## zinc-blende ZnS (F-43m), +1% biaxial strain in the (001) plane, other dimensions held
PBEsol results
E_strain: 1.513 meV per atom
avg. in-plane stress (+ = tension): 1.659 GPa

## TiTaO4 (Pmn21), -1% biaxial strain in the (100) plane
PET-OMat-S (machine-learned potential) results
E_strain: 2.394 meV per atom
avg. in-plane stress (+ = tension): -3.433 GPa

## SbF3 (Pm-3m, #221)
r2SCAN results
computed direct band gap: 1.787 eV

## BN (P-6m2, #187), +1.5% (0001) biaxial strain
rev-vdW-DF2 results
strain perpendicular to the (0001) plane: 0.046 %

## CrTiHfN3 (Imm2, #44), (001) in-plane biaxial strain of +2%, no out-of-plane cell relaxation
PBEsol results
computed electronic band gap: 0.00 eV

## Ti3Mo5N8 (Pmm2, #25), under uniaxial strain of +3% in the [001] direction, other dimensions fixed
PBE results
DOS near EF (about ±0.4 eV): 0.351 states/eV per atom
E_strain: 14.40 meV per atom
σ (uniaxial, tension positive): 15.28 GPa

## RbCaI3 (Pnma, #62)
PBE0@PBE results
computed direct band gap: 5.409 eV

## Zr2Nb4C3N3 (P3m1)
MACE-MPA-0 (machine-learned potential) results
bulk elastic modulus: 297 GPa